{"compound": "InGaZnO4 (amorphous)", "system": "13 O atoms (those within 4 Å of the defect) at an O vacancy (charge +2; the missing O was bonded to 1 In, 1 Ga and 2 Zn; nearest metals Zn at 1.9 Å, Ga at 2.1 Å, Zn at 2.5 Å, In at 3.0 Å and Ga at 3.1 Å)", "method": "r2SCAN", "remark": "not checked against measurements; a learned potential made the glass; without the cell's charged background, about 0.2 eV higher per unit of positive charge", "mean initial-state O 1s binding-energy shift (relative to the same atoms without the defect) [eV]": 0.29}
{"compound": "a-SiO2 with a surface OH coverage of 4.1 per nm²", "system": "reaction O-H* + AlMe2(OiPr) → O-AlMe(OiPr)* + CH4 (AlMe2(OiPr) = isopropoxodimethylaluminium) at a full inhibitor layer of bis(dimethylamino)dimethylsilane (bound by SiMe2(NMe2)2 + H* → SiC4H12N* + C2H7N; 2.1 per nm²), less one molecule per cell,, cell footprint 1.45 nm²", "method": "ωB97M-V//r2SCAN+rVV10", "remark": "not checked against measurements; one patch of a glass that a learned potential made; the reference layer relaxed to a lower form; the slab has a lower form", "transition-state energy (relative to the separated reactants) [eV]": -0.28, "activation barrier (from the adsorbed state) [eV]": 1.30, "shift of the transition-state energy by the inhibitor (inhibited less uninhibited surface, each at its best site) [eV]": 0.66, "reaction energy (from the separated reactants to the adsorbed products) [eV]": -2.00, "reaction energy (from the separated reactants to the separated products) [eV]": -1.82}